Simulation summary

Calculations on the (100) facet of intermetallic SrZnIn3 (space group #107) with DFT (r2SCAN) yield an E_vac − EF of 3.79 eV. With r2SCAN+rVV10, we obtain for the (310) facet of lithium cadmium antimonide Li2CdSb (space group #225) an E_vac − EF of 3.84 eV. Calculations on the (121) surface of La3B2N4 (space group Immm) with DFT (r2SCAN) yield an E_vac − EF of 1.69 eV. With DFT (r2SCAN), we obtain for the (10-10) surface of β-Nb2C (space group P-31m) an E_vac − EF of 3.28 eV. With DFT (r2SCAN), we obtain for the (001) facet of magnesium gallium germanide Mg6GaGe2 (space group #71) an E_vac − EF of 4.08 eV. With DFT (PBEsol), we obtain for the (10-12) facet of yttrium hafnium nitride YHf2N3 (space group #164) an E_vac − EF of 2.04 eV. With DFT (r2SCAN), we obtain for the (011) facet of intermetallic ZrMoMn (space group #63) an E_vac − EF of 3.70 eV. With DFT (r2SCAN), we obtain for the (010) facet of yttrium gallium oxide Y4Ga2O (space group #11) an E_vac − EF of 2.41 eV. Calculations on the (111) facet of intermetallic HfMoAl6 (space group #123) with DFT (r2SCAN) yield an E_vac − EF of 4.22 eV. With DFT (r2SCAN), we obtain for the (0001) surface of Lu5Si3N (space group P63/mcm) an E_vac − EF of 2.87 eV. Calculations on the (0001) facet of tin ditelluride (space group #164) with vdW-DF3-opt2 yield an E_vac − EF of 5.20 eV. With DFT (r2SCAN), we obtain for the (111) facet of intermetallic CrGa2 (space group #123) an E_vac − EF of 4.43 eV.